{"formula": "Ge1 S7 Sb4", "sg": "P-3m1", "xc": "EV93", "mean electron effective mass [electron masses]": 0.27}
{"formula": "zinc-blende CdS", "sg": "F-43m", "case": "+0.75% shear strain between [110] and [001]", "observed": "unstrained CdS (phase not stated): electron mass 0.2 m_e (isotropic)", "xc": "TASK", "mean electron effective mass [electron masses]": 0.21}
{"formula": "Pb1 Pd1 Ti1", "sg": "F-43m", "xc": "PBEsol", "mean electron effective mass [electron masses]": 0.85}
{"formula": "Co1 F4 Pb1", "sg": "C2/m", "xc": "PBEsol", "remark": "doubtful: two programs disagree under PBEsol", "mean electron effective mass [electron masses]": 4.13}
{"formula": "α-cristobalite-like carbon dioxide", "sg": "P41212", "xc": "vdW-DF-cx", "mean electron effective mass [electron masses]": 0.92}
{"formula": "Ca1 I2 O2 Sr2", "sg": "C2/m", "xc": "PBEsol", "mean electron effective mass [electron masses]": 0.38}
{"formula": "C5H4Br2OS2", "sg": "C2/c", "case": "at 4 GPa", "xc": "HSE06+D3(BJ)", "mean electron effective mass [electron masses]": 0.82}
{"formula": "indium tantalate", "sg": "Cmcm", "case": "-1.6% isotropic strain within the (001) plane", "xc": "PBEsol", "mean electron effective mass [electron masses]": 0.57}
{"formula": "Ag2 Ge1 Mg1 S4", "sg": "I-42m", "xc": "PBEsol+D3", "mean electron effective mass [electron masses]": 0.18}
{"formula": "Bi1 O4 Sc1", "sg": "Cmmm", "xc": "LDA", "mean electron effective mass [electron masses]": 0.22}
{"formula": "Lu1 Ni2 O6 Ta1", "sg": "R3", "xc": "PBEsol", "remark": "doubtful", "mean electron effective mass [electron masses]": 3.21}
{"formula": "C2 Cl16 Si6", "sg": "P-1", "xc": "HSE06+D3", "remark": "doubtful", "mean electron effective mass [electron masses]": 1.61}
{"formula": "Cs1 O4 Rb2 Tc1", "sg": "I-4", "xc": "r2SCAN-L", "mean electron effective mass [electron masses]": 1.71}
{"formula": "SrNb2O6", "sg": "P-31m", "case": "-2.4% biaxial strain in the (0001) plane", "xc": "vdW-DF2", "mean electron effective mass [electron masses]": 1.38}
{"formula": "Fe1 Hf2 Pt1 Sb2", "sg": "I-42d", "case": "-1.2% isotropic strain within the (001) plane", "xc": "AK13", "remark": "doubtful", "mean electron effective mass [electron masses]": 2.19}
{"formula": "Cd5 Mg1 Se1 Te5", "sg": "P3m1", "xc": "PBEsol", "mean electron effective mass [electron masses]": 0.07}
{"formula": "Hf3 O18 Si3 Y4", "sg": "Cm", "xc": "r2SCAN", "remark": "doubtful", "mean electron effective mass [electron masses]": 1.55}
{"formula": "In1 O3 Si1", "sg": "P-31m", "case": "uniaxial strain ∥ [1-100]: -1%", "xc": "PBEsol", "mean electron effective mass [electron masses]": 0.31}
{"formula": "silver tantalate", "sg": "C2/m", "case": "under an applied pressure of 1.5 GPa", "xc": "PBEsol", "mean electron effective mass [electron masses]": 0.50}
{"formula": "Cd4 Pb2 Se3 Te3", "sg": "Cm", "xc": "optB88-vdW", "mean electron effective mass [electron masses]": 0.38}
{"formula": "C2H10N2O5", "sg": "P21212", "case": "+0.8% biaxial strain in the (100) plane", "xc": "rVV10", "mean electron effective mass [electron masses]": 1.77}
{"formula": "Ag1 Ir1 S2", "sg": "P-3m1", "xc": "HISS", "mean electron effective mass [electron masses]": 0.31}
{"formula": "Ca2SnO4", "sg": "Pbam", "case": "-1.5% biaxial strain in the (010) plane", "xc": "r2SCAN", "mean electron effective mass [electron masses]": 0.39}
{"formula": "potassium hexafluoroantimonate", "sg": "Fm-3m", "case": "uniaxial strain ∥ [001]: +1.5%", "xc": "PBEsol", "mean electron effective mass [electron masses]": 1.12}
{"formula": "Al1 Cu2 In1 O4", "sg": "P2/m", "case": "+0.5% isotropic strain within the (100) plane", "xc": "PBEsol+U", "mean electron effective mass [electron masses]": 0.49}
{"formula": "O5 Sc2 Sr2", "sg": "P4/mmm", "case": "lattice parameters set to Sr2Lu2O5 values", "xc": "v2-sregTM", "mean electron effective mass [electron masses]": 0.79}
{"formula": "Ca2 O3 S3 Ti2", "sg": "Fmm2", "xc": "HSE06", "mean electron effective mass [electron masses]": 0.50}
{"formula": "Cs1 H5 O8 P2", "sg": "P-1", "case": "biaxially strained by +3% in the (100) plane, cell otherwise fixed", "xc": "PBEsol", "mean electron effective mass [electron masses]": 0.51}
{"formula": "bismuth selenoiodide", "sg": "P21/m", "case": "+1% isotropic strain within the (100) plane", "xc": "LDA", "mean electron effective mass [electron masses]": 0.22}
{"formula": "Cl3 Si1", "sg": "R-3", "case": "[1-100], [11-20] shear strain component = +2.25%", "xc": "HSE06+D3", "remark": "doubtful", "mean electron effective mass [electron masses]": 1.61}
{"formula": "C5 Cl3 Mn1 O5 Sn1", "sg": "P21/c", "case": "-1% isotropic strain within the (001) plane", "xc": "rVV10", "mean electron effective mass [electron masses]": 1.78}
{"formula": "Se2 Te1 Zn3", "sg": "I-4m2", "case": "uniaxial strain ∥ [100]: +1%", "xc": "WC+SOC", "mean electron effective mass [electron masses]": 0.07}